[r2SCAN with HSE06 band edges] TaPt3 on β-Ga2O3(100) (remark: this method failed its lab check): n-type Schottky barrier height = 0.94 eV, p-type Schottky barrier height = 3.25 eV
[dielectric-dependent PBE0] a-Al0.8Zr0.2O1.6 on a Si substrate (remark: a learned potential made the glass; this method failed its lab check): computed energy gap of the insulator = 6.919 eV
[r2SCAN+rVV10 with HSE06 band edges] Sb2Te3 on ZrSe3 (remark: this method failed a lab check: barrier for holes): valence band offset (ZrSe3 relative to Sb2Te3) = -0.556 eV
[dielectric-dependent PBE0] a-BeO on a GaN substrate (remark: a learned potential made the glass): computed energy gap of the insulator = 8.335 eV